According to G0W0 from r2SCAN + r2SCAN relaxation energies, a substitutional N impurity at the O site in anatase (titanium dioxide) (remark: an unsure finite-size correction; the host's gap is unsure; not converged with the cell's size; not checked against measurements) has a (4+/5+) charge transition level above the VBM of 1.57 eV.
At the r2SCAN level, a substitutional Bi impurity at the Si site in β-silicon nitride (μ_tot(q = -2) = 1 μB, μ_tot(q = -3) = 0 μB) (remark: it has rearranged away from the named sites; this method missed its lab check) shows a (3-/2-) charge transition level above the VBM of 4.56 eV and a (3-/2-) charge transition level below the CBM of 0.43 eV.
According to r2SCAN+rVV10 with HSE06 band edges, a substitutional F impurity at the S site in rhombohedral molybdenum disulfide (at the 3a Wyckoff position with 3 Mo nearest neighbours, average distance 2.40 Å) (remark: a charge may not be stable; this method missed its lab check) has a (-/0) charge transition level above the VBM of 1.35 eV and a (-/0) charge transition level below the CBM of 0.08 eV.
At the r2SCAN level, interstitial B in monoclinic HfO2 [P21/c] (net spin 1 μB at charge +2 and 0 μB at charge +1, in a metastable form at charge +1) (remark: one charge is never the lowest (negative U); this method missed its lab check) shows a (+/2+) charge transition level above the VBM of 2.93 eV and a (+/2+) charge transition level below the CBM of 1.65 eV.
At the r2SCAN with HSE06 band edges + a polaron self-interaction correction level, a substitutional Y impurity at the Si site in quartz (silica) [P3221, trigonal] (remark: a charge may not be stable; less sure for a partly filled d or f shell; the host's gap may be too narrow; the carriers probably lie mostly on the host's atoms; this method missed its lab check) shows a (-/0) charge transition level above the VBM of 2.81 eV and a (-/0) charge transition level below the CBM of 4.98 eV.
At the r2SCAN level, one Cu atom inserted into an a-C:H network containing 36% hydrogen (averaged over the lowest-energy site in each cell) (remark: not checked against measurements; the glass is a bond-switching model) shows a (0/+) charge transition level above the VBM of 0.75 eV and a (-/0) charge transition level above the VBM of 2.20 eV.
At the HSE06 level, Rh at an interstitial site in alpha-alumina [R-3c, rhombohedral] (net magnetization 0 μB (q = +3), 1 μB (q = +2), metastable geometry for q = +2) shows a (2+/3+) charge transition level above the VBM of 3.68 eV and a (2+/3+) charge transition level below the CBM of 4.43 eV.
According to HSE06, a substitutional Ru impurity at the Ta site in LiNbO3-type lithium tantalate (remark: less sure for a partly filled d or f shell; the host's gap is unsure) has a (0/+) charge transition level above the VBM of 1.27 eV, a (0/+) charge transition level below the CBM of 4.21 eV, a (-/0) charge transition level above the VBM of 2.80 eV, a (-/0) charge transition level below the CBM of 2.69 eV, a (2-/-) charge transition level above the VBM of 3.50 eV and a (2-/-) charge transition level below the CBM of 1.98 eV.